With vdW-DF3-opt1, we obtain for TiNbGa6 (P4/mmm) a calculated VBM–CBM gap of 0.00 eV.
With hybrid DFT (HSE06), we obtain for Cs5K3S2Se2 (Cm) (+2.4% uniaxial strain along [100]) a calculated VBM–CBM gap of 2.76 eV.
With hybrid DFT (HSE06), we obtain for ordered Mo$_{0.75}$W$_{0.25}$S$_{0.25}$Se$_{1.75}$ (Pm) a calculated VBM–CBM gap of 1.34 eV.
With PBE0-1/3, we obtain for Li$_2$YScI$_8$ (C2/m) a calculated VBM–CBM gap of 4.16 eV.
Calculations on Ba$_2$AlTaO$_6$ (barium aluminum tantalate) (Fm$\bar{3}$m) with GW (G0W0 from HSE06) yield a calculated VBM–CBM gap of 5.80 eV.
Calculations on ZnGa$_3$Y$_4$ (Imm2) with DFT (r2SCAN) yield a calculated VBM–CBM gap of 0.00 eV.
Calculations on SrCu$_2$Te$_2$ (P$\bar{3}$m1) with DD-r2SCANH yield a calculated VBM–CBM gap of 1.76 eV.
With sX-LDA, we obtain for InAl$_5$As$_3$Sb$_3$ (P3m1) a calculated VBM–CBM gap of 0.66 eV.
Calculations on ordered Hf$_{0.5}$Zr$_{0.5}$O$_2$ (P2$_1$/c) with DFT (r2SCAN) yield a calculated VBM–CBM gap of 4.23 eV.
Calculations on Sc5AlN6 (Pmmm) with vdW-DF3-opt1 yield a calculated VBM–CBM gap of 0.16 eV.
Calculations on Rb$_2$GeF$_4$Br$_2$ (I4/mmm) with hybrid DFT (HSE06) yield a calculated VBM–CBM gap of 5.30 eV.
With DFT (PBEsol), we obtain for InGeSb (Cm) a calculated VBM–CBM gap of 0.00 eV.
Calculations on ZnSiAsSb (Cc) with DFT (PBEsol) yield a calculated VBM–CBM gap of 0.75 eV.
With HISS, we obtain for ordered Mg$_{0.25}$Cd$_{0.25}$Zn$_{0.5}$Te (P$\bar{4}$2m) a calculated VBM–CBM gap of 2.50 eV.
Calculations on Ti$_4$Zn (I4/mmm) (+1.2% isotropic strain within the (100) plane) with hybrid DFT (HSE06) yield a calculated VBM–CBM gap of 0.00 eV.
With OFR2, we obtain for Y$_4$InZn (P4/mmm) (at the lattice parameters of Y$_4$AuZn) a calculated VBM–CBM gap of 0.00 eV.